HSE06 on r2SCAN geometries predicts that an O atom (bonded to 2 Ga and 1 Zn; 3.47 Å from the defect) at an O vacancy (charge +2; the missing O was bonded to 1 In and 3 Zn; nearest metals Zn at 2.1 Å, In at 2.2 Å, Zn at 2.7 Å, Zn at 2.8 Å and Ga at 3.3 Å) in low-density a-InGaZnO4 model with ρ = 5.53 g·cm⁻³ (remark: such values missed their lab check; a learned potential made the glass; the sign means little, as η is near 1) has a ¹⁷O QCC (C_Q) of 5.39 MHz.